| Formula | Symmetry | Theory | Remark | Highest Γ-point phonon frequency [1/cm] |
|---|---|---|---|---|
| HfSSe | C2/m | PET-OMAD-S+D3(BJ) (machine-learned potential) | without LO-TO splitting | 307 |